{"compound": "gallium nitride", "system": "lithium–hydrogen defect pair (Li_{Ga}–H_{i}), M_tot = 2 μ_B at q = +1, M_tot = 1 μ_B at q = 0", "method": "HSE06", "remark": "the carrier changes its orbital on the way; from an extrapolated curve; such barriers missed their lab check, and real ones can be far lower", "height of the crossing point above the initial-state minimum in the configuration coordinate diagram, hole capture at q = 0 [eV]": 0.11, "Eb (Marcus), hole capture, q = 0 [eV]": 0.11}
{"compound": "amorphous InGaZnO4 (cooled at 3 K/ps)", "system": "In atom (bonded to 5 O and 1 H; to 6 O without the defect; 2.01 Å from the defect) at interstitial H (charge -1; as H on metal; nearest metals Zn at 1.8 Å, In at 2.0 Å, In at 2.4 Å, Ga at 2.7 Å and Ga at 2.7 Å)", "method": "HSE06 on r²SCAN geometries", "remark": "such values missed their lab check, which had only other elements; a learned potential made the glass; usually not the lowest form at this charge", "indium-115 quadrupolar coupling C_Q [MHz]": -219}